r2SCAN with independent particles and HSE06's gap gives monoclinic Hg2MoO4 (mercurous molybdate) (C2/c) an Abbe no. of 12.9, a polarization-dependent absorption edge shift of 0.21 eV, a high-frequency dielectric constant ε_∞ in the independent-particle approximation of 5.15, a theoretical maximum solar cell efficiency for a film 500 nm thick of 0.7 % and a linear absorption coefficient at a wavelength of 589 nm of 0.00 per μm.